Zr3PtNiMnAl3 in P-6 by WC (remark: doubtful) => electronic density of states near the Fermi level (within about 0.2 eV) 0.672 states/eV per atom
Ti4GeC2P in P-6m2, -1% uniaxial strain along [11-20] by MS-B86bl => electronic density of states near the Fermi level (within about 0.2 eV) 0.373 states/eV per atom
tetragonal CaRhPdGe2 in I-4m2 by HSE => electronic density of states near the Fermi level (within about 0.2 eV) 0.449 states/eV per atom
MnPt2Al in Cmmm, +1% biaxial strain in the (010) plane by r²SCAN (remark: not the ground state) => electronic density of states near the Fermi level (within about 0.2 eV) 0.303 states/eV per atom, average Fermi velocity 6.853 10⁵ m/s, spin polarization around the Fermi energy 18.20 %, largest on-site spin moment 4.136 Bohr magnetons, orbital contribution to the magnetic moment of the most magnetic element 0.028 Bohr magnetons, E_strain 2.047 meV atom⁻¹